{"formula": "antipolar orthorhombic Pbca ZrO₂", "case": "clamped to the polar phase's (101) plane at +3% biaxial strain, in its own lowest orientation", "xc": "r2SCAN+rVV10", "average QTAIM atomic charge of Zr [e]": 2.69, "average QTAIM atomic charge of O [e]": -1.35}